Task: estimate the DFT-r2SCAN result for Hg4SSe2Te [P4mm].
Answer: volume 25 Å³ per atom